DFT results

Formula & Space group & Functional & Minimum optical phonon frequency ω$_{min}$ at the Γ point (imaginary modes negative) [cm^-1] \\
\hline
LaHg3Al & I4mm & HSE & 37.94 \\